DFT results

| formula | symmetry | expt. | theory | result |
|---|---|---|---|---|
| HfN | P6_3/mmc, no. 194 | HfN (NaCl type, Fm-3m): cohesive energy = 8.03 eV per atom; HfN (cubic, Fm-3m): density = 13.84 g/cm³ (theoretical) | DFT (r2SCAN) | crystallographic density Dx 13.55 g/cc; energy relative to competing phases 152 meV atom⁻¹; cohesive energy Ec 7.34 eV/atom; DOS at the Fermi level 0.17 per eV per atom |
| AlLiTeCl2 | Pmn2_1, no. 31 | - | DFT (r2SCAN) | crystallographic density Dx 2.77 g/cc; energy relative to competing phases 51 meV atom⁻¹; cohesive energy Ec 3.46 eV/atom |
| Bi3CoTi3Mg2 | P6_3/mcm, no. 193 | - | r²SCAN+rVV10 | crystallographic density Dx 7.96 g/cc; cohesive energy Ec 3.53 eV/atom; DOS at the Fermi level 0.596 per eV per atom |
| Sr3Hg2 | P4/mbm | - | r²SCAN+rVV10 | crystallographic density Dx 6.21 g/cc; energy relative to competing phases 11 meV atom⁻¹; cohesive energy Ec 1.94 eV/atom; DOS at the Fermi level 0.80 per eV per atom |
| YSeBr | Pmmn | - | r²SCAN+D4 | crystallographic density Dx 4.40 g/cc; energy relative to competing phases -8 meV atom⁻¹ |
| paraelectric SbSI | Pnma | density = 5.33 g/cm³ (308 K, X-ray) | r²SCAN+rVV10 | crystallographic density Dx 5.17 g/cc; energy relative to competing phases -39 meV atom⁻¹; cohesive energy Ec 2.82 eV/atom |
| CoLuSi3 | Cmmm, no. 65 | - | DFT (r2SCAN) | crystallographic density Dx 6.77 g/cc; cohesive energy Ec 5.21 eV/atom; DOS at the Fermi level 0.44 per eV per atom |
| Na2KB3O6 | Cc, no. 9 | - | DFT (r2SCAN) | crystallographic density Dx 2.46 g/cc; energy relative to competing phases 16 meV atom⁻¹; cohesive energy Ec 5.65 eV/atom |
| Os3TcZr4 | P4/mmm, no. 123 | - | DFT (r2SCAN) | crystallographic density Dx 12.22 g/cc; cohesive energy Ec 7.26 eV/atom; DOS at the Fermi level 0.289 per eV per atom |
| PtMgGe | F-43m, no. 216 | - | DFT (r2SCAN) | crystallographic density Dx 8.81 g/cc; energy relative to competing phases 31 meV atom⁻¹; cohesive energy Ec 4.37 eV/atom; DOS at the Fermi level 0.43 per eV per atom |
| Nb2O2IBr3 | P1, no. 1 | - | r²SCAN+D4 | crystallographic density Dx 4.91 g/cc; energy relative to competing phases 5 meV atom⁻¹ |
| Au3CsTe2 | P-3m1, no. 164 | - | DFT (r2SCAN) | crystallographic density Dx 7.57 g/cc; energy relative to competing phases 4 meV atom⁻¹; cohesive energy Ec 3.03 eV/atom |
| PdRuHf4 | P4/mmm, no. 123 | - | DFT-PBE | crystallographic density Dx 13.33 g/cc; energy relative to competing phases 37 meV atom⁻¹; cohesive energy Ec 6.49 eV/atom; DOS at the Fermi level 0.87 per eV per atom |
| Co2FeTi | Fm-3m, no. 225 | - | DFT (r2SCAN) | crystallographic density Dx 7.46 g/cc; energy relative to competing phases 7 meV atom⁻¹; cohesive energy Ec 5.01 eV/atom; DOS at the Fermi level 0.46 per eV per atom |
| Zn2Hg5Ca | Immm, no. 71 | - | DFT (r2SCAN) | crystallographic density Dx 10.78 g/cc; energy relative to competing phases 96 meV atom⁻¹; cohesive energy Ec 1.06 eV/atom; DOS at the Fermi level 0.34 per eV per atom |
| Zn2BaGe2 | I4/mmm, no. 139 | - | DFT (r2SCAN) | crystallographic density Dx 6.35 g/cc; energy relative to competing phases -32 meV atom⁻¹; cohesive energy Ec 2.99 eV/atom; DOS at the Fermi level 0.16 per eV per atom |
| TiNaSb | P4/nmm, no. 129 | - | DFT-PBE | crystallographic density Dx 4.28 g/cc; energy relative to competing phases 111 meV atom⁻¹; cohesive energy Ec 3.38 eV/atom; DOS at the Fermi level 1.10 per eV per atom |
| BIO2F2 | Cc, no. 9 | - | r²SCAN+D4 | crystallographic density Dx 4.12 g/cc; energy relative to competing phases 38 meV atom⁻¹ |
| CuBa2AsF2 | P6_3/mmc, no. 194 | - | DFT (r2SCAN) | crystallographic density Dx 5.56 g/cc; energy relative to competing phases 28 meV atom⁻¹; cohesive energy Ec 4.62 eV/atom |
| famatinite (Cu3SbS4) | - | density = 4.635 g/cm³ (famatinite, 300 K) | DFT (r2SCAN) | crystallographic density Dx 4.72 g/cc; cohesive energy Ec 3.57 eV/atom |
| HgBa2P2 | Ibam, no. 72 | - | DFT (r2SCAN) | crystallographic density Dx 5.72 g/cc; energy relative to competing phases 83 meV atom⁻¹; cohesive energy Ec 3.19 eV/atom |
| Ti2MgCaN4 | R-3m, no. 166 | - | DFT (r2SCAN) | crystallographic density Dx 4.22 g/cc; energy relative to competing phases 29 meV atom⁻¹; cohesive energy Ec 5.61 eV/atom |
| Al2Ga2InSb5 | R3m, no. 160 | - | r²SCAN+rVV10 | crystallographic density Dx 5.08 g/cc; energy relative to competing phases 15 meV atom⁻¹; cohesive energy Ec 3.22 eV/atom |
| MgGeAs | Imm2, no. 44 | - | DFT-PBEsol | crystallographic density Dx 4.00 g/cc; DOS at the Fermi level 0.02 per eV per atom |
| MgCa2Li6O6 | R-3, no. 148 | - | DFT (r2SCAN) | crystallographic density Dx 2.74 g/cc; energy relative to competing phases 52 meV atom⁻¹; cohesive energy Ec 4.55 eV/atom |
| Sr4BN3F2 | R-3m, no. 166 | - | r²SCAN+rVV10 | crystallographic density Dx 4.11 g/cc; energy relative to competing phases 83 meV atom⁻¹; cohesive energy Ec 5.04 eV/atom |
| OsRuB2 | Imm2, no. 44 | - | DFT (r2SCAN) | crystallographic density Dx 12.74 g/cc; energy relative to competing phases -6 meV atom⁻¹; cohesive energy Ec 6.98 eV/atom; DOS at the Fermi level 0.24 per eV per atom |
| Fe6ZnO7 | R-3, no. 148 | - | r²SCAN+U | crystallographic density Dx 5.96 g/cc |
| PdLi3Si | R3m, no. 160 | - | DFT (r2SCAN) | crystallographic density Dx 3.70 g/cc; energy relative to competing phases -37 meV atom⁻¹; DOS at the Fermi level 0.16 per eV per atom |
| antifluorite SnMg2 | - | density = 3.59 g/cm³ (antifluorite) | DFT (r2SCAN) | crystallographic density Dx 3.60 g/cc; energy relative to competing phases -65 meV atom⁻¹; cohesive energy Ec 2.49 eV/atom |
| Ge2SeBr2 | Pmn2_1, no. 31 | - | r²SCAN+rVV10 | crystallographic density Dx 4.57 g/cc; energy relative to competing phases 68 meV atom⁻¹; cohesive energy Ec 3.12 eV/atom |
| Bi3LaS6 | P2_1/c, no. 14 | - | r²SCAN+rVV10 | crystallographic density Dx 6.38 g/cc; energy relative to competing phases 13 meV atom⁻¹; cohesive energy Ec 4.00 eV/atom |